{"formula": "ordered CdI1.5Cl0.5", "sg": "No. 166", "case": "isolated sheet, 1 layer", "xc": "SevenNet-l3i5+D3(BJ) (machine-learned potential)", "cleavage energy [J m⁻²]": 0.19}
{"formula": "VAsO5 (vanadyl arsenate)", "sg": "No. 2", "case": "isolated sheet, 2 layers", "xc": "MACE-MPA-0+D3(BJ) (machine-learned potential)", "cleavage energy [J m⁻²]": -0.05}
{"formula": "NiTe (nickel(II) telluride)", "sg": "No. 166", "case": "isolated sheet, 3 layers", "xc": "PBE+D3(BJ)", "cleavage energy [J m⁻²]": 0.86}
{"formula": "NiBr2", "sg": "R-3m", "case": "sheet, 2 layers", "xc": "rVV10", "cleavage energy [J m⁻²]": 0.31}
{"formula": "ordered W0.5Mo0.5S2", "sg": "No. 12", "case": "isolated sheet, 3 layers", "xc": "MACE-MPA-0+D3(BJ) (machine-learned potential)", "cleavage energy [J m⁻²]": 0.52}
{"formula": "O1-nickel dioxide", "case": "isolated sheet, 3 layers", "xc": "PBE+D3(BJ)", "cleavage energy [J m⁻²]": 0.34}
{"formula": "α-SnO", "sg": "P4/nmm", "case": "sheet, 3 layers", "xc": "LDA", "cleavage energy [J m⁻²]": 0.57}
{"formula": "Zn2Sn2Se3Te3", "sg": "Cm", "case": "sheet, 2 layers", "xc": "PBE+D3(BJ)", "cleavage energy [J m⁻²]": 0.36}